Computed values

At the r²SCAN + Boltzmann transport with a constant mean free path level, SrAuCd (Pnma, #62) (after r2SCAN structural relaxation, unit cell with b < a < c) (remark: not checked against measurements) shows an orbital magnetoresistance with the field perpendicular to the current (three-axis average, field × mean free path = 100 T nm) of 2.7 %, an orbital magnetoresistance with the field perpendicular to the current (three-axis average, field × mean free path = 1000 T nm) of 56 %, a relative resistivity change from orbital motion in a longitudinal magnetic field, averaged over three axes at Bℓ = 100 T nm of 1.4 % and a relative resistivity change from orbital motion in a longitudinal magnetic field, averaged over three axes at Bℓ = 1000 T nm of 21 %.
According to HSE06 + Boltzmann transport with a constant mean free path, L21 Ni$_2$CuSn (cell and coordinates from the r²SCAN meta-GGA) (remark: not checked against measurements; the lattice has imaginary phonons at 295 K in one or more functionals) has an orbital magnetoresistance with the field perpendicular to the current (three-axis average, field × mean free path = 100 T nm) of 0.60 %, an orbital magnetoresistance with the field perpendicular to the current (three-axis average, field × mean free path = 1000 T nm) of 16 %, a relative resistivity change from orbital motion in a longitudinal magnetic field, averaged over three axes at Bℓ = 100 T nm of 0.13 % and a relative resistivity change from orbital motion in a longitudinal magnetic field, averaged over three axes at Bℓ = 1000 T nm of 4.7 %.
At the r²SCAN with spin–orbit coupling + Boltzmann transport with a constant mean free path level, La4RuCd (F-43m) (r2SCAN structure) (remark: not checked against measurements) shows an orbital magnetoresistance with the field perpendicular to the current (three-axis average, field × mean free path = 100 T nm) of 6.3 %, an orbital magnetoresistance with the field perpendicular to the current (three-axis average, field × mean free path = 1000 T nm) of 130 %, a relative resistivity change from orbital motion in a longitudinal magnetic field, averaged over three axes at Bℓ = 100 T nm of 3.2 % and a relative resistivity change from orbital motion in a longitudinal magnetic field, averaged over three axes at Bℓ = 1000 T nm of 35 %.
According to r²SCAN with spin–orbit coupling + Boltzmann transport with a constant mean free path, MoAl$_5$ (P6$_3$22, #182) (cell and coordinates from the r²SCAN meta-GGA) (remark: not checked against measurements) has an orbital magnetoresistance with the field perpendicular to the current (three-axis average, field × mean free path = 100 T nm) of 1.8 %, an orbital magnetoresistance with the field perpendicular to the current (three-axis average, field × mean free path = 1000 T nm) of 40 %, a relative resistivity change from orbital motion in a longitudinal magnetic field, averaged over three axes at Bℓ = 100 T nm of 0.17 % and a relative resistivity change from orbital motion in a longitudinal magnetic field, averaged over three axes at Bℓ = 1000 T nm of 5.1 %.
According to LAK + Boltzmann transport with a constant mean free path, 1T-NiTe2 (P-3m1) (r2SCAN structure) (remark: not checked against measurements; without dispersion, so weakly bound layers or chains may lie too far apart) has an orbital magnetoresistance with the field perpendicular to the current (three-axis average, field × mean free path = 100 T nm) of 1.8 %, an orbital magnetoresistance with the field perpendicular to the current (three-axis average, field × mean free path = 1000 T nm) of 49 %, a relative resistivity change from orbital motion in a longitudinal magnetic field, averaged over three axes at Bℓ = 100 T nm of 1.1 % and a relative resistivity change from orbital motion in a longitudinal magnetic field, averaged over three axes at Bℓ = 1000 T nm of 30 %.
According to HSE06 + Boltzmann transport with a constant mean free path, π-phase Mg$_3$FeAl$_9$Si$_5$ (cell and coordinates from the r²SCAN meta-GGA) (remark: not checked against measurements) has an orbital magnetoresistance with the field perpendicular to the current (three-axis average, field × mean free path = 100 T nm) of 2.0 %, an orbital magnetoresistance with the field perpendicular to the current (three-axis average, field × mean free path = 1000 T nm) of 69 %, a relative resistivity change from orbital motion in a longitudinal magnetic field, averaged over three axes at Bℓ = 100 T nm of 1.1 % and a relative resistivity change from orbital motion in a longitudinal magnetic field, averaged over three axes at Bℓ = 1000 T nm of 21 %.
According to LAK + Boltzmann transport with a constant mean free path, YAgPb (P-62m) (r2SCAN structure) (remark: not checked against measurements) has an orbital magnetoresistance with the field perpendicular to the current (three-axis average, field × mean free path = 100 T nm) of 4.0 %, an orbital magnetoresistance with the field perpendicular to the current (three-axis average, field × mean free path = 1000 T nm) of 120 %, a relative resistivity change from orbital motion in a longitudinal magnetic field, averaged over three axes at Bℓ = 100 T nm of 1.2 % and a relative resistivity change from orbital motion in a longitudinal magnetic field, averaged over three axes at Bℓ = 1000 T nm of 18 %.
According to r²SCAN with spin–orbit coupling + Boltzmann transport with a constant mean free path, C14 Laves phase CsNa$_2$ (cell and coordinates from the r²SCAN meta-GGA) (remark: not checked against measurements) has an orbital magnetoresistance with the field perpendicular to the current (three-axis average, field × mean free path = 100 T nm) of 4.9 %, an orbital magnetoresistance with the field perpendicular to the current (three-axis average, field × mean free path = 1000 T nm) of 96 %, a relative resistivity change from orbital motion in a longitudinal magnetic field, averaged over three axes at Bℓ = 100 T nm of 0.74 % and a relative resistivity change from orbital motion in a longitudinal magnetic field, averaged over three axes at Bℓ = 1000 T nm of 8.3 %.